Simulation summary

formula	symmetry	case	functional	remark	result
InGa3As3P	Cm, No. 8	-	DFT (PBEsol)	-	calculated band gap 0.35 eV
gallium aluminum sulfide GaAlS3	Pnma, No. 62	-	DFT-LDA	-	electron effective mass 0.49 electron masses
Au3Cu	Pm-3m	Mo substituting for Au, 1 in 24	r2SCAN meta-GGA	doubtful	substitution energy 1.44 eV
Zr2Co2Sn intermetallic	Cmmm, No. 65	(100) surface, 5.8 Å film	v2-sregTM	-	work function 4.09 eV
WMn2Ga	Fm-3m	(110) surface, 4.1 Å film	DFT (PBEsol)	-	mean distance to the nearest neighbour 2.429 Å; distance between the film's outermost nuclei 2.720 Å; shortest distance between two atoms 2.389 Å
CsHgBrI2	P21/m	-	PET-OMAD-S (machine-learned potential)	-	formation energy -1.02 eV per atom
TaRuAu	I4mm	(110) surface, 11.7 Å film	MACE-MPA-0 (machine-learned potential)	-	surface energy 1.70 J/m²
BiSbSeTe2	-	neutral Sb vacancy (site 3 of 3) in a sheet, 30-atom cell	DFT (PBEsol)	-	calculated widest gap near the Fermi level 0.740 eV; calculated gap between filled and empty levels 0.000 eV
GaAsS3Se	P1, No. 1	-	r2SCAN meta-GGA	-	calculated widest gap near the Fermi level 1.749 eV; calculated gap between filled and empty levels 1.749 eV
Ca5Ge3O	Fmmm	Si substituting for Ge (8-fold site), 1 in 12	DFT (PBEsol)	-	density of states within about 0.4 eV of the Fermi level 0.549 states/eV per atom
TiSn2S6	R-3	sheet, 1 layer	rev-vdW-DF2	-	calculated smallest direct gap 0.602 eV
lanthanum platinum bismuthide (11-20)	P63mc, No. 186	4.7 Å film	DFT (PBEsol)	-	electron affinity 3.73 eV